DFT-HSE06 run on Mg on Hf's site near the interface of monoclinic HfO2(001) on amorphous SiO2, interface 2, 1.2 Å deep in monoclinic HfO2, 7 bonds to O (remark: one site in one model; a metastable level; involves a charge at which the stack's own anions bond to each other; this method missed its lab check) finished: optical charge-transition level (+1 → 0) above EV of m-HfO2 = 2.77 eV, Franck-Condon shift in the final state of the +1 → 0 charge transition = 1.64 eV, optical charge-transition level (0 → +1) above EV of m-HfO2 = 0.12 eV, Franck-Condon shift in the final state of the 0 → +1 charge transition = 1.00 eV, offset ΔQ of the potential energy minima in the configuration coordinate diagram, +1/0 = 2.8 amu^½ Å